Computed values

| Crystal | Symmetry | System | Theory | Remark | Result |
|---|---|---|---|---|---|
| alpha-Al2O3 | R-3c, no. 167 | palladium atom occupying an aluminum lattice site, charge -3, atom: Al with 6 O at 1.85 to 1.97 Å, 3.3 Å from the defect | r2SCAN ΔSCF | such values missed their lab check, which had only other elements | Al 2p BE shift vs. pristine crystal -1.62 eV; initial-state contribution to the Al 2p core-level shift relative to the perfect crystal -1.63 eV; screening contribution to the Al 2p binding-energy shift with respect to the pristine crystal 0.01 eV |
| AlN | - | vacancy on the aluminum sublattice, charge -3, atom: Al with 4 N at 1.78 to 1.92 Å, 3.1 Å from the defect | PBEsol ΔSCF on r2SCAN geometries | such values missed their lab check, which had only other elements | Al 2p BE shift vs. pristine crystal -1.71 eV |